Calculated properties

optB88-vdW//rev-vdW-DF2 gives the reaction Co(iPr-dad)2* → Co(iPr-dad)* + iPr-dad* on Si-terminated CoSi2(111) precovered with 6.1 H per nm² (1.49 nm² cell, iPr-dad: 1,4-diisopropyl-1,4-diazabutadiene) (remark: the same calculation in rev-vdW-DF2 missed its lab check on clean surfaces' barriers; a structure isn't fully relaxed; any barrier to entering the layer is left out) an energy of the activated complex relative to the reactant in the gas phase of -0.49 eV.
r2SCAN+rVV10//rev-vdW-DF2 predicts that the reaction Co(iPr-dad)2* → Co(CH3CH(CH3)NCHCNCH(CH3)CH3)(iPr-dad)* + H* on Co/Si-terminated CoSi(100) precovered with 10.2 H per nm² (1.56 nm² cell, iPr-dad: 1,4-diisopropyl-1,4-diazabutadiene) (remark: the same calculation in rev-vdW-DF2 missed its lab check on clean surfaces' barriers; any barrier to entering the layer is left out; the slab's lower magnetic state isn't used) has an energy of the activated complex relative to the reactant in the gas phase of 0.69 eV.
RPBE//rev-vdW-DF2 gives the reaction IrCl(CO)3* → IrCl(CO)2* + CO* on Si-terminated IrSi(011) (axes b < a < c) precovered with 3.8 N(CH3)2 per nm² (in-plane cell area 1.57 nm²) (remark: the saddle has no imaginary mode on a rigid slab; any barrier to entering the layer is left out; the top lies below the separated reactants or products) an energy of the activated complex relative to the reactant in the gas phase of 0.44 eV.
optB88-vdW//rev-vdW-DF2 gives CH₃OH* → CH₃O* + H* on acac-precovered Ir(111) (1.9 acac/nm²) (1.61 nm² cell, acac: acetylacetonate) (remark: the same calculation in rev-vdW-DF2 missed its lab check on clean surfaces' barriers; the barrier may be too high, as the path starts above the reactants' lowest state; any barrier to entering the layer is left out) an energy of the activated complex relative to the reactant in the gas phase of -0.07 eV.
rev-vdW-DF2 predicts that the decomposition of Co(CO)₃(NO)* to Co(CO)₂(NO)* + CO* on CH₃-covered Al/Co-terminated CoAl(110) at 4.4 CH₃/nm² (in-plane cell area 0.91 nm²) (remark: this method missed its lab check on clean surfaces' barriers; the saddle has no imaginary mode on a rigid slab; the layer rearranges into a higher form than its reference, and a lower one may exist; further bonds break past the saddle) has an energy of the activated complex relative to the reactant in the gas phase of -2.38 eV and a ΔE_TS relative to the clean surface (gas-phase reference for both) of 0.31 eV.
optB88-vdW//rev-vdW-DF2 predicts that the elementary step Ni(CH₂CHCH₂)₂* → Ni(CH₂CHCH₂)(CH₂CHCH)* + H* on NiAl(110) (Al/Ni termination, Ni precoverage 22.4 nm⁻²) (in-plane cell area 0.94 nm²) (remark: the same calculation in rev-vdW-DF2 missed its lab check on clean surfaces' barriers; the surface itself rearranges) has an energy of the activated complex relative to the reactant in the gas phase of -2.49 eV.
RPBE//rev-vdW-DF2 predicts that SiH₂I₂* → SiHI₂* + H* on Si-terminated C54-TiSi₂(111) with preadsorbed N(CH₃)₂ at 3.7 nm⁻² (in-plane cell area 1.36 nm²) has an energy of the activated complex relative to the reactant in the gas phase of 1.67 eV.
RPBE//rev-vdW-DF2 predicts that the reaction Ru(chd)(CO)3* → Ru(chd)(CO)2* + CO* on Al-terminated RuAl(100) precovered with 4.3 C2H5 per nm² (1.61 nm² cell, chd: 1,3-cyclohexadiene) (remark: the saddle has no imaginary mode on a rigid slab; DFT didn't follow the whole path) has an energy of the activated complex relative to the reactant in the gas phase of 3.98 eV and a ΔE_TS relative to the clean surface (gas-phase reference for both) of 3.06 eV.
optB88-vdW//rev-vdW-DF2 predicts that the elementary step Cu(dmap)2* → Cu(CH₃N(CH₃)CH₂C(CH₃)O)(dmap)* + H* over Al-terminated θ-phase CuAl₂(001) carrying 2.7 C₂H₅ nm⁻² (1.83 nm² cell, dmap: 1-dimethylamino-2-propoxide) (remark: the same calculation in rev-vdW-DF2 missed its lab check on clean surfaces' barriers; further bonds break past the saddle) has an energy of the activated complex relative to the reactant in the gas phase of -3.58 eV.
r2SCAN+rVV10//rev-vdW-DF2 gives the reaction N2H4* → 2 NH2* on Ru(10-15) precovered with 2.2 tmm per nm² (1.35 nm² cell, tmm: trimethylenemethane) (remark: the same calculation in rev-vdW-DF2 missed its lab check on clean surfaces' barriers; the layer has a lower arrangement that the search missed; counts from the reactant's rearranged layer; the search may have missed a lower arrangement of the layer; any barrier to entering the layer is left out) an energy of the activated complex relative to the reactant in the gas phase of -1.40 eV.
rev-vdW-DF2 predicts that the reaction SiHCl3* → SiCl3* + H* on Si-terminated MnP-type RhSi(011) (axes b < a < c) precovered with 3.8 CH2CHCH2 per nm² (in-plane cell area 1.58 nm²) (remark: this method missed its lab check on clean surfaces' barriers; the layer has a lower arrangement that the search missed; the layer rearranges into a higher form than its reference, and a lower one may exist; any barrier to entering the layer is left out; further bonds break past the saddle) has an energy of the activated complex relative to the reactant in the gas phase of 0.03 eV.
rev-vdW-DF2 predicts that the reaction Rh(EtCp)(cod)* → Rh(cyclo[C(CHCH3)CHCHCHCH])(cod)* + H* on Rh(211) precovered with 1.1 (EtCp) per nm² (1.78 nm² cell, cod: 1,5-cyclooctadiene) (remark: this method missed its lab check on clean surfaces' barriers) has an energy of the activated complex relative to the reactant in the gas phase of -1.97 eV and a ΔE_TS relative to the clean surface (gas-phase reference for both) of 0.77 eV.
optB88-vdW//rev-vdW-DF2 gives the reaction SiH2Cl2* → SiHCl2* + H* on Si-terminated TaSi2(10-12) precovered with 3.9 N(CH3)2 per nm² (1.53 nm² cell) (remark: the same calculation in rev-vdW-DF2 missed its lab check on clean surfaces' barriers; the layer rearranges into a higher form than its reference, and a lower one may exist; getting through the layer probably has a higher barrier) an energy of the activated complex relative to the reactant in the gas phase of -0.08 eV.
rev-vdW-DF2 predicts that the reaction AlI3* → AlI2* + I* on Al/Sc-terminated Al3Sc(111) precovered with 2.5 (MeCp) per nm² (in-plane cell area 2.03 nm²) (remark: this method missed its lab check on clean surfaces' barriers; the surface itself rearranges; may include a further rebuilding of the surface) has an energy of the activated complex relative to the reactant in the gas phase of -1.54 eV.
RPBE//rev-vdW-DF2 predicts that the step HCl* → Cl* + H* on the Si-terminated PtSi(011) surface, axes b < a < c, with a Pt precoverage of 7.6 nm⁻² (in-plane cell area 1.58 nm²) (remark: the layer has a lower arrangement that the search missed; the saddle has no imaginary mode on a rigid slab) has an energy of the activated complex relative to the reactant in the gas phase of 0.19 eV.
rev-vdW-DF2 predicts that SiHCl₃* → SiHCl₂* + Cl* on Ni/Si-terminated NiSi(111) with 0.6 iPr-dad per nm² (1.54 nm² cell, iPr-dad: 1,4-diisopropyl-1,4-diazabutadiene) (remark: this method missed its lab check on clean surfaces' barriers; the path may rise further; any barrier to entering the layer is left out; only an estimate, as no saddle converged) has an energy of the activated complex relative to the reactant in the gas phase of -0.23 eV.
optB88-vdW//rev-vdW-DF2 gives SiCl₄* ⟶ SiCl₃* + Cl* on a 4.4 nm⁻² Cl-precovered, Si-terminated Mo₃Si(110) surface (in-plane cell area 1.35 nm²) (remark: the same calculation in rev-vdW-DF2 missed its lab check on clean surfaces' barriers; any barrier to entering the layer is left out; DFT didn't follow the whole path) an energy of the activated complex relative to the reactant in the gas phase of -0.36 eV.
RPBE//rev-vdW-DF2 gives the reaction MoO2Cl2* → MoOCl2* + O* on Mo(110) precovered with 14.3 Al per nm² (1.12 nm² cell) an energy of the activated complex relative to the reactant in the gas phase of -1.49 eV and a ΔE_TS relative to the clean surface (gas-phase reference for both) of 1.31 eV.
RPBE//rev-vdW-DF2 gives the reaction Al(N(CH3)2)2(Cp)* → Al(N(CH3)2)2* + (Cp)* on Al/Cu-terminated η2-CuAl(001) (axes b < c < a) (remark: the barrier may be too low, as DFT didn't follow the whole path) an energy of the activated complex relative to the reactant in the gas phase of -0.54 eV.
RPBE//rev-vdW-DF2 predicts that the decomposition of SiClF₃* to SiF₃* + Cl* over silicon-terminated tetragonal WSi₂(112) with preadsorbed fluorine (9.6 atoms/nm²) (in-plane cell area 1.24 nm²) (remark: the barrier may be too high, as the path starts above the reactants' lowest state; the surface itself rearranges; the layer rearranges into a higher form than its reference, and a lower one may exist; may include a further rebuilding of the surface) has an energy of the activated complex relative to the reactant in the gas phase of 3.05 eV and a ΔE_TS relative to the clean surface (gas-phase reference for both) of 2.24 eV.
r2SCAN+rVV10//rev-vdW-DF2 predicts that the reaction SiH3CH3* → SiH2CH3* + H* on Si-terminated tetragonal MoSi2(112) precovered with 16.9 F per nm² (1.24 nm² cell) (remark: the same calculation in rev-vdW-DF2 missed its lab check on clean surfaces' barriers; the layer has a lower arrangement that the search missed; the surface itself rearranges; the layer rearranges into a higher form than its reference, and a lower one may exist; may include a further rebuilding of the surface; only an estimate, as no saddle converged) has an energy of the activated complex relative to the reactant in the gas phase of 1.23 eV.
optB88-vdW//rev-vdW-DF2 gives the decomposition of adsorbed Rh(CH₂CHCH₂)(CO)₂ to adsorbed Rh(CO)₂ and CH₂CHCH₂ over Al/Rh-terminated RhAl(110) with 15.8 preadsorbed rhodium atoms per square nanometer (in-plane cell area 1.01 nm²) (remark: the same calculation in rev-vdW-DF2 missed its lab check on clean surfaces' barriers; the saddle is mainly another motion than the bond's breaking) an energy of the activated complex relative to the reactant in the gas phase of -2.33 eV.
rev-vdW-DF2 predicts that dissociation of adsorbed HBr into adsorbed Br and H on Al-terminated Al₃Ti(110) precovered with 8.6 Br per nm² (in-plane cell area 1.4 nm²) (remark: this method missed its lab check on clean surfaces' barriers; the layer has a lower arrangement that the search missed; the surface itself rearranges; counts from the reactant's rearranged layer; may include a further rebuilding of the surface) has an energy of the activated complex relative to the reactant in the gas phase of 0.69 eV and a ΔE_TS relative to the clean surface (gas-phase reference for both) of 0.92 eV.
optB88-vdW//rev-vdW-DF2 predicts that the reaction TiCpCl3* → Ti(cyclo[CCHCHCHCH])Cl3* + H* on Al-terminated γ-TiAl(110) precovered with 7.3 CH3 per nm² (in-plane cell area 1.37 nm²) (remark: the same calculation in rev-vdW-DF2 missed its lab check on clean surfaces' barriers; the barrier may be too high, as the path starts above the reactants' lowest state; the surface itself rearranges; counts from the reactant's rearranged layer; the top may be too high, as its layer is in a higher form than the reactant's; a lower path, on which other bonds change too, may exist) has an energy of the activated complex relative to the reactant in the gas phase of 1.68 eV and a ΔE_TS relative to the clean surface (gas-phase reference for both) of 1.57 eV.
RPBE//rev-vdW-DF2 predicts that the reaction Si2Cl6* → SiCl2SiCl3* + Cl* on Si-terminated NiSi2(111) precovered with 5.2 CO per nm² (1.15 nm² cell) (remark: the surface itself rearranges) has an energy of the activated complex relative to the reactant in the gas phase of 2.40 eV and a ΔE_TS relative to the clean surface (gas-phase reference for both) of 0.93 eV.